am-SiO2 with 4.1 F per nm² of surface, etch step (*O)SiF3 + CF3(g) → *O• + SiF3(CF3)(g) (CF3• breaking the last Si-O back bond, from the Si side; once the site has reacted with 2 HF), initial Si site coordination: 3 F at 1.56/1.57/1.57 Å + 1 O at 1.60 Å, A_cell = 1.45 nm² by rev-vdW-DF2//r²SCAN+rVV10 (remark: not checked against measurements; one patch of a glass that a learned potential made; one site of one small amorphous model; the surface is metastable, as it has a lower form) → E_ads before reaction (negative = bound) -0.15 eV, energy of reaction at the most favorable site found, from isolated reactants to desorbed products 2.54 eV